Calculated properties

At the DFT-PBEsol level, Dy$_{5}$ZrS$_{8}$ (Immm, No. 71) shows a shear modulus of 46 GPa and a Young's modulus of 115 GPa.
According to DFT (r2SCAN), K$_{2}$Sr$_{2}$PbO$_{5}$ (C2/m, No. 12) has a shear modulus of 44.1 GPa and a Young's modulus of 109 GPa.
At the DFT (r2SCAN) level, Cd(IO$_{3}$)$_{2}$ (P3, No. 143) shows a shear modulus of 16.5 GPa and a Young's modulus of 41.5 GPa.
At the r2SCAN+rVV10 level, TlLuS$_{2}$ (P-3m1, No. 164) shows a shear modulus of 28 GPa and a Young's modulus of 72 GPa.
According to DFT (r2SCAN), LiNi$_{2}$Ga$_{3}$ (P-3m1, No. 164) has a shear modulus of 57 GPa and a Young's modulus of 148 GPa.
At the DFT (r2SCAN) level, CaZn$_{12}$ (I4/mmm, No. 139) shows a shear modulus of 44.3 GPa and a Young's modulus of 112 GPa.
According to DFT (r2SCAN), Zr$_{13}$Ni$_{3}$Cu$_{17}$Al (P1, No. 1) has a shear modulus of 42 GPa and a Young's modulus of 115 GPa.
According to DFT (r2SCAN), Cr$_{8}$Al$_{3}$B$_{6}$ (Cmmm, No. 65) has a shear modulus of 157.3 GPa and a Young's modulus of 365 GPa.